Calculations on the In0.5625Al0.0625Ga0.375As/In0.5Al0.5As0.0625P0.9375 interface on InP(001) with HSE06+SOC yield a CBO (In0.5Al0.5As0.0625P0.9375 − In0.5625Al0.0625Ga0.375As) of 0.612 eV, a VBO (In0.5625Al0.0625Ga0.375As − In0.5Al0.5As0.0625P0.9375) of 0.493 eV, a calculated bandgap of In0.5625Al0.0625Ga0.375As of 0.691 eV and a calculated bandgap of In0.5Al0.5As0.0625P0.9375 of 1.80 eV.

Calculations on P-3m1 Ge2Sb2Te5 (0001) grown on Pnma GeS (100) with r2SCAN+rVV10 with HSE06 band edges yield a VBO (Ge2Sb2Te5 − GeS) of 0.355 eV and a CBO (Ge2Sb2Te5 − GeS) of -1.00 eV.

With r2SCAN+rVV10, we obtain for Fm-3m CaO(100) on I4/mmm Ca4P2O(001) an interface separation energy of 0.633 J/m2, a shortest nearest-neighbor distance across the interface of 2.40 Å and an interfacial dipole of -1.01 eV.

With r2SCAN+rVV10, we obtain for Fm-3m KCl (100) on I4/mmm BaO2 (001) an interface separation energy of 0.294 J/m2, a shortest nearest-neighbor distance across the interface of 2.90 Å and an interfacial dipole of 0.0456 eV.